Computed values

[HSE06 hybrid DFT] a-Al2O3 on a-InGaZnO4, In atom (bonded to 6 O at 2.07 to 2.36 Å; 2.8 Å from the defect's centre; 0.5 Å into the amorphous Al2O3 from the interface) at an O vacancy with added N (charge +3; spin moment 2 μB; 2.2 Å into the amorphous Al2O3 from the interface) in a stack (remark: one small model of the interface; includes a wider rearrangement of the stack; atoms move off their sites): q_IAO(In) in the ground state = 1.31 e
[HSE06 hybrid DFT] a-SiO2 on a-InGaZnO4, In atom (bonded to 6 O at 2.01 to 2.45 Å; 0.7 Å into the amorphous SiO2 from the interface) in a stack (remark: one small model of the interface): q_IAO(In) in the ground state = 1.30 e